DFT results

| Formula | Symmetry | Method | ΔE_f [eV per atom] |
|---|---|---|---|
| tetragonal NiAgBi4 | P4/mmm | PBEsol | 0.0 |